Calculated properties

Crystal	System	Theory	Remark	Result
gaseous IrF6	-	ωB97M-V//PBE0-D3(BJ)	-	ground-state multiplicity 4
gaseous PtCl(CO)2	-	ωB97M-V//ωB97X-D3(BJ)	-	spin multiplicity of the ground state 2
gaseous TiMe2	name: dimethyltitanium	ωB97M-V//ωB97X-D3(BJ)	-	ground-state spin multiplicity (2S + 1) 3
gaseous IrMe3⁺	cation of: trimethyliridium	ωB97M-V//ωB97X-D3(BJ)	-	ground-state spin multiplicity (2S + 1) 2
gaseous IrCp(PF3)⁻	anion of: (cyclopentadienyl)(trifluorophosphine)iridium	ωB97M-V//ωB97X-D3(BJ)	-	ground-state spin multiplicity (2S + 1) 2
gaseous CoF⁻	anion of: cobalt monofluoride	ωB97M-V//ωB97X-D3(BJ)	-	ground-state spin multiplicity (2S + 1) 4
gaseous Ru(OAc)	name: (acetato)ruthenium	ωB97M-V//ωB97X-D3(BJ)	-	ground-state spin multiplicity (2S + 1) 4
gaseous Mo(CO)4(CNMe)⁺	cation of: tetracarbonyl(methyl isocyanide)molybdenum	ωB97M-V//ωB97X-D3(BJ)	-	ground-state spin multiplicity (2S + 1) 2
gaseous PMe2⁺	cation of: dimethylphosphorus	ωB97M-V//ωB97X-D3(BJ)	-	ground-state spin multiplicity (2S + 1) 1
gaseous IrI	-	ωB97M-V//PBE0-D3(BJ)	spin-orbit coupling is treated only roughly	ground-state multiplicity 3
gaseous [Mo(OiPr)4]2	-	ωB97M-V//PBE0-D3(BJ)	a ground state's spin is unsure	ground-state multiplicity 5
gaseous TiF2⁻	anion of: titanium difluoride	ωB97M-V//ωB97X-D3(BJ)	-	ground-state spin multiplicity (2S + 1) 2
gaseous HfH2	-	ωB97M-V//PBE0-D3(BJ)	spin-contaminated	ground-state multiplicity 1
gaseous dmp⁺	rearranged, cation of: 3-dimethylaminopropyl radical	ωB97M-V//ωB97X-D3(BJ)	-	ground-state spin multiplicity (2S + 1) 1
gaseous RuOBr⁺	cation of: bromooxoruthenium	ωB97M-V//ωB97X-D3(BJ)	a ground state's spin is unsure	ground-state spin multiplicity (2S + 1) 1
gaseous IrOI⁺	cation of: iodooxoiridium	ωB97M-V//ωB97X-D3(BJ)	a ground state's spin is unsure; spin-contaminated	ground-state spin multiplicity (2S + 1) 2